Simulation summary

Compound & Symmetry & System & Method & Result \\
\hline
intermetallic Co2Cu5Ni5 & C2/m, #12 & (001) biaxial strain, ε = +0.75% & DFT-r2SCAN & longest distance from Cu to its first shell of neighbours 2.574 Å; strain normal to the (001) plane -0.945 % \\
strontium copper oxide (SrCuO2) & Cmcm, #63 & - & DFT-r2SCAN & longest distance from Cu to its first shell of neighbours 1.968 Å \\
lutetium copper oxide (Lu3CuO6) & P-1, #2 & - & DFT-r2SCAN & longest distance from Cu to its first shell of neighbours 1.879 Å \\
Cu1 Na2 S4 Sb1 & Amm2, #38 & (001) biaxial strain, ε = +3% & DFT-r2SCAN & longest distance from Cu to its first shell of neighbours 2.454 Å; strain normal to the (001) plane -4.591 % \\
MgCu2SiSSe3 & Cm & -0.8% biaxial strain in the (001) plane & DFT-HSE06 & longest distance from Cu to its first shell of neighbours 2.444 Å; strain normal to the (001) plane 1.010 % \\
Pt3AgCu4 & Pmm2 & -1% uniaxial strain along [010] & DFT-r2SCAN & longest distance from Cu to its first shell of neighbours 2.845 Å; mean transverse strain 0.421 % \\
Cu2 Hg1 O4 Si1 & Pmn21, #31 & uniaxial [010] strain of -0.75% & DFT-r2SCAN & longest distance from Cu to its first shell of neighbours 2.192 Å; mean transverse strain 0.218 % \\
Cu2As2O7 & C2/m & +1.6% uniaxial strain along [001] & DFT-r2SCAN & longest distance from Cu to its first shell of neighbours 1.981 Å; mean transverse strain -0.458 % \\
Cd5Cu & Cmmm & at 8 GPa & DFT-r2SCAN & longest distance from Cu to its first shell of neighbours 2.941 Å; change in volume -9.042 % \\
copper indium telluride & Pmn21, #31 & (001) biaxial strain, ε = +3% & DFT-r2SCAN & longest distance from Cu to its first shell of neighbours 2.680 Å; strain normal to the (001) plane -3.731 % \\
intermetallic Rh3PtCu4 & P2/m, #10 & at p = 4 GPa & DFT-r2SCAN & longest distance from Cu to its first shell of neighbours 2.683 Å; change in volume -1.783 % \\
intermetallic IrCu2Al4 & Cmmm, #65 & - & DFT-r2SCAN & longest distance from Cu to its first shell of neighbours 3.048 Å \\
intermetallic CrCu3 & Pmmn, #59 & (001) biaxial strain, ε = +1% & DFT-PBEsol & longest distance from Cu to its first shell of neighbours 2.667 Å; strain normal to the (001) plane -0.898 % \\
Pt5Cu2Al7 & Cmmm & -0.8% biaxial strain in the (001) plane & DFT-r2SCAN & longest distance from Cu to its first shell of neighbours 2.877 Å; strain normal to the (001) plane 1.056 % \\
sodium copper selenide (NaCuSe) & Cmme, #67 & (001) biaxial strain, ε = -1% & DFT-PBEsol & longest distance from Cu to its first shell of neighbours 2.248 Å; strain normal to the (001) plane 2.133 % \\
hafnium titanium copper silicide (HfTi2Cu4Si4) & Imm2, #44 & (010) biaxial strain, ε = -1% & DFT-r2SCAN & longest distance from Cu to its first shell of neighbours 2.489 Å; strain normal to the (010) plane 0.928 % \\